1. Mo(110), with half a layer of O in threefold hollows (2×1), surface Mo atom (bonded to 2 O and 10 Mo, and to N of the adsorbate; 1.0 Å below the adsorbate-free surface's top heavy atom) beside intact adsorbed Ti(NMe2)4, coverage 0.89 per nm²: RPBE ΔSCF on r2SCAN+rVV10 geometries (remark: its lab check passed, but had no case like this; at best metastable, as a reacted form is lower) Mo 3d5/2 core-level binding energy (CLBE, Fermi-level reference, aligned to one measured peak) 228.31 eV, Mo 3d5/2 CLS relative to the substrate component 0.41 eV